Computed values

HSE06 run on SnGe5Se3Te2S (Cm) (remark: doubtful: it includes the strain energy of another functional's geometry) finished: energy of mixing from SnGe5Se3Te3 and SnGe5Se3S3 in the Cm structure = -2.151 meV/atom